{"compound": "Cd₂(SeO₄)(OH)₂", "space_group": "No. 15", "method": "HSE", "calculated least direct gap [eV]": 4.01, "calculated band gap with spin-orbit coupling [eV]": 3.84}
{"compound": "PdAsS", "space_group": "No. 29", "method": "r²SCAN", "mean interband ε2 from 800 to 2500 nm": 20}
{"compound": "tantalum copper nitride (Ta₄Cu₂N)", "space_group": "No. 227", "method": "r²SCAN", "states at the Fermi level per eV per atom of its element (Ta 5d)": 0.62, "states at the Fermi level per eV per atom of its element (Cu 3d)": 0.12, "states at the Fermi level per eV per atom of its element (N 2p)": 0.087}
{"compound": "yttrium zirconium telluride (YZrTe₃)", "space_group": "No. 11", "method": "r2SCAN+rVV10", "band centre from the Fermi level (filled shells, Te 5p) [eV]": -3.23}